Computed values

According to r2SCAN+rVV10, C<sub>5</sub>H<sub>12</sub>AlN [P2<sub>1</sub>/c, no. 14] has a per-atom electron population of the occupied C(2p) states of 3.1 and a mean energy of the filled carbon 2p states measured from the valence band edge of -4.39 eV.
At the r2SCAN+rVV10 level, C<sub>12</sub>H<sub>14</sub>Cl<sub>2</sub>N<sub>4</sub>Pd<sub>2</sub> [P2<sub>1</sub>/c, no. 14] shows a per-atom electron population of the occupied H(1s) states of 0.6, a mean energy of the filled hydrogen 1s states measured from the valence band edge of -6.46 eV, a per-atom electron population of the occupied Cl(3p) states of 5.6 and a mean energy of the filled chlorine 3p states measured from the valence band edge of -1.93 eV.
At the r²SCAN level, VAsTe [Immm, no. 71] shows a per-atom electron population of the occupied Te(5s) states of 1.8, an occupied Te 5s band center relative to the Fermi level of -11.76 eV, a per-atom electron population of the occupied Te(5p) states of 4.2 and an occupied Te 5p band center relative to the Fermi level of -3.49 eV.
According to r²SCAN, ordered AgGa<sub>2.5</sub>Al<sub>2.5</sub> [C2/m, no. 12] has a per-atom electron population of the occupied Al(3p) states of 2.0 and an occupied Al 3p band center relative to the Fermi level of -4.50 eV.
According to r2SCAN+U+rVV10, RbIn<sub>2</sub>CrBr<sub>6</sub> [P2<sub>1</sub>/c, no. 14] has a per-atom electron population of the occupied Rb(4p) states of 6.0, a mean energy of the filled rubidium 4p states measured from the valence band edge of -10.54 eV, a per-atom electron population of the occupied In(5s) states of 1.9, a mean energy of the filled indium 5s states measured from the valence band edge of -2.41 eV, a per-atom electron population of the occupied In(5p) states of 0.9 and a per-atom electron population of the occupied Cr(3d) states of 4.5.
At the r2SCAN+U level, CoW<sub>3</sub>(PO<sub>4</sub>)<sub>6</sub> [R3, no. 146] shows a per-atom electron population of the occupied O(2p) states of 5.0 and a mean energy of the filled oxygen 2p states measured from the valence band edge of -4.78 eV.
According to r2SCAN+U, RbMnPO<sub>4</sub> [P2<sub>1</sub>, no. 4] has a per-atom electron population of the occupied Rb(4p) states of 6.0, a mean energy of the filled rubidium 4p states measured from the valence band edge of -9.87 eV, a per-atom electron population of the occupied Mn(3d) states of 5.2, a mean energy of the filled manganese 3d states measured from the valence band edge of -2.18 eV, a per-atom electron population of the occupied P(3p) states of 1.1 and a mean energy of the filled phosphorus 3p states measured from the valence band edge of -5.97 eV.
According to r²SCAN, Ta5SnB2 [I4/mcm] has a per-atom electron population of the occupied B(2p) states of 2.6 and an occupied B 2p band center relative to the Fermi level of -3.50 eV.
At the r2SCAN+rVV10 level, Au1 La2 N1 [Pnma] shows a per-atom electron population of the occupied La(5d) states of 1.8, an occupied La 5d band center relative to the Fermi level of -2.58 eV, a per-atom electron population of the occupied La(4f) states of 0.2, an occupied La 4f band center relative to the Fermi level of -2.53 eV, a per-atom electron population of the occupied Au(5d) states of 9.6 and an occupied Au 5d band center relative to the Fermi level of -4.94 eV.
According to r2SCAN+U, K<sub>3</sub>FeAs<sub>2</sub>O<sub>6</sub> [P-3m1, no. 164] has a per-atom electron population of the occupied As(4p) states of 1.8, a mean energy of the filled arsenic 4p states measured from the valence band edge of -4.01 eV, a per-atom electron population of the occupied O(2p) states of 5.1 and a mean energy of the filled oxygen 2p states measured from the valence band edge of -2.86 eV.
According to r²SCAN, Y<sub>3</sub>IrO [Cmcm, no. 63] has a per-atom electron population of the occupied Y(4d) states of 1.9, an occupied Y 4d band center relative to the Fermi level of -2.38 eV, a per-atom electron population of the occupied Ir(5d) states of 8.1, an occupied Ir 5d band center relative to the Fermi level of -2.71 eV, a per-atom electron population of the occupied O(2p) states of 4.9 and an occupied O 2p band center relative to the Fermi level of -5.52 eV.
At the r²SCAN level, Co8Ga [I4/mmm] shows a per-atom electron population of the occupied Co(3d) states of 7.8, an occupied Co 3d band center relative to the Fermi level of -2.87 eV, a per-atom electron population of the occupied Ga(4s) states of 1.3, an occupied Ga 4s band center relative to the Fermi level of -7.87 eV, a per-atom electron population of the occupied Ga(4p) states of 2.8 and an occupied Ga 4p band center relative to the Fermi level of -4.42 eV.
At the r²SCAN level, GaTiVO<sub>6</sub> [P4<sub>2</sub>nm, no. 102] shows a per-atom electron population of the occupied V(3d) states of 2.8, a mean energy of the filled vanadium 3d states measured from the valence band edge of -4.18 eV, a per-atom electron population of the occupied O(2p) states of 4.8 and a mean energy of the filled oxygen 2p states measured from the valence band edge of -2.99 eV.
According to r²SCAN, Pb<sub>2</sub>IrF<sub>8</sub> [C2/m, no. 12] has a per-atom electron population of the occupied F(2p) states of 5.6 and a mean energy of the filled fluorine 2p states measured from the valence band edge of -4.48 eV.
At the r²SCAN level, Mg<sub>16</sub>VAl<sub>12</sub> [R3m, no. 160] shows a per-atom electron population of the occupied V(3d) states of 4.0, an occupied V 3d band center relative to the Fermi level of -1.22 eV, a per-atom electron population of the occupied Al(3p) states of 3.0 and an occupied Al 3p band center relative to the Fermi level of -3.22 eV.
At the r²SCAN level, C36 TaZn2 [P63/mmc] shows a per-atom electron population of the occupied Ta(5d) states of 4.6, an occupied Ta 5d band center relative to the Fermi level of -1.54 eV, a per-atom electron population of the occupied Zn(3d) states of 9.9 and an occupied Zn 3d band center relative to the Fermi level of -7.44 eV.
At the r²SCAN level, YSc<sub>4</sub>Zn<sub>5</sub> [P4/mmm, no. 123] shows a per-atom electron population of the occupied Y(4d) states of 2.6, an occupied Y 4d band center relative to the Fermi level of -1.80 eV, a per-atom electron population of the occupied Sc(3d) states of 2.1, an occupied Sc 3d band center relative to the Fermi level of -1.56 eV, a per-atom electron population of the occupied Zn(3d) states of 9.9 and an occupied Zn 3d band center relative to the Fermi level of -7.23 eV.
At the r²SCAN level, La<sub>4</sub>B<sub>4</sub>Cl<sub>5</sub> [C2/m, no. 12] shows a per-atom electron population of the occupied La(5d) states of 1.7, an occupied La 5d band center relative to the Fermi level of -3.80 eV, a per-atom electron population of the occupied La(4f) states of 0.2, an occupied La 4f band center relative to the Fermi level of -3.01 eV, a per-atom electron population of the occupied B(2p) states of 2.3 and an occupied B 2p band center relative to the Fermi level of -3.76 eV.
According to r²SCAN, Ba2BiRhO6 [Fm-3m] has a per-atom electron population of the occupied Ba(5p) states of 5.9, an occupied Ba 5p band center relative to the Fermi level of -11.85 eV, a per-atom electron population of the occupied Bi(6s) states of 1.6, an occupied Bi 6s band center relative to the Fermi level of -8.27 eV, a per-atom electron population of the occupied Bi(6p) states of 1.2 and an occupied Bi 6p band center relative to the Fermi level of -5.02 eV.
According to r²SCAN, LaPtGa<sub>2</sub> [Cmcm, no. 63] has a per-atom electron population of the occupied La(5d) states of 2.1, an occupied La 5d band center relative to the Fermi level of -2.48 eV, a per-atom electron population of the occupied La(4f) states of 0.2, an occupied La 4f band center relative to the Fermi level of -1.72 eV, a per-atom electron population of the occupied Pt(5d) states of 8.9 and an occupied Pt 5d band center relative to the Fermi level of -3.44 eV.
At the r²SCAN level, LaYNiPd [Amm2, no. 38] shows a per-atom electron population of the occupied La(5d) states of 2.3, an occupied La 5d band center relative to the Fermi level of -2.13 eV, a per-atom electron population of the occupied La(4f) states of 0.2, an occupied La 4f band center relative to the Fermi level of -1.83 eV, a per-atom electron population of the occupied Y(4d) states of 1.9 and an occupied Y 4d band center relative to the Fermi level of -1.98 eV.
According to r²SCAN, Y<sub>2</sub>Pd<sub>3</sub>AuSn<sub>4</sub> [P-4m2, no. 115] has a per-atom electron population of the occupied Y(4d) states of 2.0, an occupied Y 4d band center relative to the Fermi level of -2.12 eV, a per-atom electron population of the occupied Pd(4d) states of 9.3, an occupied Pd 4d band center relative to the Fermi level of -3.53 eV, a per-atom electron population of the occupied Au(5d) states of 9.6 and an occupied Au 5d band center relative to the Fermi level of -5.19 eV.
According to r2SCAN+rVV10, Ba6AsTe2Br3 [C2/m] has a per-atom electron population of the occupied Ba(5p) states of 5.9, an occupied Ba 5p band center relative to the Fermi level of -14.93 eV, a per-atom electron population of the occupied As(4s) states of 1.8, an occupied As 4s band center relative to the Fermi level of -10.17 eV, a per-atom electron population of the occupied As(4p) states of 5.0 and an occupied As 4p band center relative to the Fermi level of -2.26 eV.
At the r2SCAN+rVV10 level, BaAcON [Pca21] shows a per-atom electron population of the occupied Ba(5p) states of 5.8, a mean energy of the filled barium 5p states measured from the valence band edge of -12.64 eV, a per-atom electron population of the occupied Ac(6d) states of 1.5, a mean energy of the filled actinium 6d states measured from the valence band edge of -1.91 eV, a per-atom electron population of the occupied Ac(5f) states of 0.4 and a mean energy of the filled actinium 5f states measured from the valence band edge of -1.92 eV.